formula	symmetry	system	theory	electron work function [eV]
strontium-intercalated graphite (SrC<sub>6</sub>)	-	(0001) facet, top layer Sr, then 6 C	r2SCAN	3.04
ordered GeTe<sub>0.8</sub>Se<sub>0.2</sub>	I4/mmm, tetragonal	(107) facet, top layer half a plane of Se, then Ge	r2SCAN+rVV10	4.50
Sc<sub>3</sub>SbSe<sub>2</sub>	C2/c, monoclinic	(13-3) facet, top layer Sc<sub>3</sub>SbSe<sub>2</sub>, then Sc<sub>3</sub>SbSe<sub>2</sub>	r2SCAN	3.44
Ba<sub>2</sub>Pd<sub>4</sub>AgSb<sub>3</sub>	P-4m2, tetragonal	(100) facet, top layer BaPd<sub>2</sub>Sb<sub>2</sub>, then BaPd<sub>2</sub>AgSb	r2SCAN	3.87
NdMgGa	P-62m	(10-10) surface, ending in Nd over Ga	r2SCAN	2.92
Ti<sub>3</sub>As	P4<sub>2</sub>/n, tetragonal	(001) facet, top layer As (out of TiAs), then Ti (out of TiAs) and Ti	r2SCAN	3.94
Sr3Pd4Bi4	Immm	(107) surface, ending in Pd over Pd and 2 Bi	r2SCAN+rVV10	3.87
Y<sub>5</sub>Rh<sub>4</sub>Ir	P4/mmm, tetragonal	(100) facet, top layer 5 Y, then Rh<sub>4</sub>Ir	r2SCAN	3.53
YIrGa	Pnma, orthorhombic	(100) facet, top layer Y, then Ga	r2SCAN	2.73
Y14ScIn	P4/mmm	(100) surface, ending in Y3In over 4 Y	r2SCAN	3.03
(111) cubic Ag1 Cu4 Dy1 surface	#216	top layer 3 Cu, then Ag	r2SCAN	4.23
MgTaIr<sub>2</sub>	I4/mmm, tetragonal	(112) facet, top layer MgTaIr<sub>2</sub>, then MgTaIr<sub>2</sub>	r2SCAN	4.42